Nb2Mn3Pt (P63/mmc); DFT (PBEsol); bulk modulus B: 270 GPa